Simulation summary

We ran r2SCAN on Y3Ge7 (Cmmm) and found that its elastic stiffness constant C44 is 43.4 GPa, its elastic stiffness constant C55 is 62.5 GPa and its elastic stiffness constant C66 is 46.6 GPa.